DFT results

At the r2SCAN+SOC level, AuCu2GaTe4 (Amm2) shows a density of states N(E) averaged over approximately EF ± 0.4 eV of 0.425 states/eV per atom.
According to PBEsol, a neutral S vacancy in Y6SiTe3S2 (C2/m) (36-atom cell) has a density of states N(E) averaged over approximately EF ± 0.4 eV of 0.406 states/eV per atom.
At the HSE06 level, Li substituting for Ti (site 2 of 2) in γ-Ti3O5 (C2/c) (1 in 12) shows a density of states N(E) averaged over approximately EF ± 0.4 eV of 0.249 states/eV per atom.
According to HSE12s, Pb substituting for Ti (8-fold site) in Ti5Sn3 (P63/mcm) (1 in 20) has a density of states N(E) averaged over approximately EF ± 0.4 eV of 0.563 states/eV per atom.
At the r2SCAN+SOC level, a neutral Pd vacancy (next to 1 Al, 6 Pd and 7 Sc) in trigonal AlPd₃Sc₂ (No. 164) (periodic cell with 48 atoms) shows a density of states N(E) averaged over approximately EF ± 0.4 eV of 0.544 states/eV per atom.
According to r2SCAN, Au2Cu13 (P-1) has a density of states N(E) averaged over approximately EF ± 0.4 eV of 0.283 states/eV per atom.
At the HSE06 level, LiAg3Ru2O6 (C2/m) shows a density of states N(E) averaged over approximately EF ± 0.4 eV of 0.003 states/eV per atom and a maximum site-projected spin moment of 1.369 μB.
According to OFR2, monoclinic SbSe (No. 8) has a density of states N(E) averaged over approximately EF ± 0.4 eV of 0.156 states/eV per atom.
According to r2SCAN+D3(BJ)+SOC, orthorhombic IrYSi (No. 62) has a density of states N(E) averaged over approximately EF ± 0.4 eV of 0.372 states/eV per atom.
At the rev-vdW-DF2 level, tetragonal Au₄Pd₂Ca (No. 139) shows a density of states N(E) averaged over approximately EF ± 0.4 eV of 0.379 states/eV per atom.
At the HSE06 level, a neutral Pd vacancy (next to 12 Pd) in orthorhombic Pd₅Si (No. 63) (periodic cell with 36 atoms) shows a density of states N(E) averaged over approximately EF ± 0.4 eV of 0.443 states/eV per atom.
At the HSE06 level, In substituting for Si (site 2 of 3) in La2TiIr3Si4 (C222) (1 in 12) shows a density of states N(E) averaged over approximately EF ± 0.4 eV of 0.510 states/eV per atom.
At the PBEsol level, tetragonal Co₃RuSc₄ (No. 123) (remark: doubtful) shows a density of states N(E) averaged over approximately EF ± 0.4 eV of 0.611 states/eV per atom.
At the r2SCAN level, neutral interstitial N in orthorhombic AgPd₃ (No. 65) (periodic cell with 32 atoms) shows a density of states N(E) averaged over approximately EF ± 0.4 eV of 0.879 states/eV per atom.
At the HSE06 level, a neutral C vacancy (next to 6 Ta) in monoclinic NbTa₂CN₂ (No. 8) (periodic cell with 36 atoms) shows a density of states N(E) averaged over approximately EF ± 0.4 eV of 0.307 states/eV per atom.
At the r2SCAN level, a neutral Au vacancy in tetragonal GaZn₂AuBa (No. 107) (periodic cell with 25 atoms) shows a density of states N(E) averaged over approximately EF ± 0.4 eV of 0.452 states/eV per atom.